Computed values

Q: What does r2SCAN meta-GGA give for Mg2PdGa3 [P63/mmc]?
A: The Im ε_inter at ħω = 3 eV is 13 and the Im ε_inter at ħω = 5 eV is 6.2.

Task: estimate the r2SCAN meta-GGA result for Ba2Au4Zn3Bi [P-4m2].
Answer: Im ε_inter at ħω = 0.5 eV 94, Im ε_inter at ħω = 0.75 eV 53, Im ε_inter at ħω = 1 eV 41, Im ε_inter at ħω = 1.25 eV 34, Im ε_inter at ħω = 1.5 eV 27 and Im ε_inter at ħω = 2 eV 16

Q: What does r2SCAN meta-GGA give for Y2RuPdGa4 [Amm2]?
A: The Im ε_inter at ħω = 0.5 eV is 88, the Im ε_inter at ħω = 0.75 eV is 34, the Im ε_inter at ħω = 1 eV is 27, the Im ε_inter at ħω = 1.25 eV is 25, the Im ε_inter at ħω = 1.5 eV is 22 and the Im ε_inter at ħω = 2 eV is 16.

Q: What does r2SCAN meta-GGA give for Pt2InSn [P-6m2]?
A: The Im ε_inter at ħω = 3 eV is 9.7 and the Im ε_inter at ħω = 5 eV is 8.6.

Task: estimate the r2SCAN meta-GGA result for MgFeRhPt [F-43m].
Answer: Im ε_inter at ħω = 3 eV 19 and Im ε_inter at ħω = 5 eV 7.0

Task: estimate the r2SCAN+rVV10 result for Nb2IrS6 [C2/m].
Answer: Im ε_inter at ħω = 3 eV 9.6 and Im ε_inter at ħω = 5 eV 12

Task: estimate the r2SCAN meta-GGA result for ScTi2N2 [Immm].
Answer: Im ε_inter at ħω = 0.5 eV 26, Im ε_inter at ħω = 0.75 eV 21, Im ε_inter at ħω = 1 eV 19, Im ε_inter at ħω = 1.25 eV 18, Im ε_inter at ħω = 1.5 eV 18 and Im ε_inter at ħω = 2 eV 13

Task: estimate the r2SCAN meta-GGA result for NbV2Si [Cmcm].
Answer: Im ε_inter at ħω = 0.5 eV 56, Im ε_inter at ħω = 0.75 eV 51, Im ε_inter at ħω = 1 eV 41, Im ε_inter at ħω = 1.25 eV 35, Im ε_inter at ħω = 1.5 eV 27 and Im ε_inter at ħω = 2 eV 25

Task: estimate the r2SCAN meta-GGA result for Zr5Ru [C2/m].
Answer: Im ε_inter at ħω = 0.5 eV 81, Im ε_inter at ħω = 0.75 eV 53, Im ε_inter at ħω = 1 eV 39, Im ε_inter at ħω = 1.25 eV 28, Im ε_inter at ħω = 1.5 eV 27 and Im ε_inter at ħω = 2 eV 23

Task: estimate the r2SCAN meta-GGA result for Hf4Ru3Cu [Pmmm].
Answer: Im ε_inter at ħω = 0.5 eV 33, Im ε_inter at ħω = 0.75 eV 21, Im ε_inter at ħω = 1 eV 24, Im ε_inter at ħω = 1.25 eV 32, Im ε_inter at ħω = 1.5 eV 29 and Im ε_inter at ħω = 2 eV 22

Task: estimate the r2SCAN+rVV10 result for Au2InAlSe4 [I-4].
Answer: Im ε_inter at ħω = 0.5 eV 2.8, Im ε_inter at ħω = 0.75 eV 2.7, Im ε_inter at ħω = 1 eV 2.7, Im ε_inter at ħω = 1.25 eV 2.8, Im ε_inter at ħω = 1.5 eV 3.1 and Im ε_inter at ħω = 2 eV 7.9

Q: What does r2SCAN meta-GGA give for Y6Ge3SeS2 [C2/m]?
A: The Im ε_inter at ħω = 0.5 eV is 16, the Im ε_inter at ħω = 0.75 eV is 13, the Im ε_inter at ħω = 1 eV is 13, the Im ε_inter at ħω = 1.25 eV is 13, the Im ε_inter at ħω = 1.5 eV is 12 and the Im ε_inter at ħω = 2 eV is 9.5.